Calculated properties

Task: estimate the transition-state theory on optB88-vdW//r2SCAN+rVV10 (no better than guessing on published processes) result for the initial uptake of tricarbonyl(trimethylenemethane)ruthenium with no inhibitor on bare Ru(0001) versus amorphous SiO2 with 4.1 OH per nm² (precursor at 10 Pa) (remark: r2SCAN+rVV10 missed its lab check on sticking probabilities; first steps on ideal surfaces, not a film's selectivity; one patch of a glass that a learned potential made; the reference surface relaxed to a lower form; the slab has a lower form; this approach missed its lab check on selectivity; uptake on Ru(0001) may be too high).
Answer: log10 of the uptake selectivity for Ru(0001) over SiO2 (ratio of rates) at 150 °C 4.6